Simulation summary

Task: estimate the DFT-HSE06 result for Zr5Ge3 (P63/mcm, hexagonal).
Answer: volume 19.7 Å³ per atom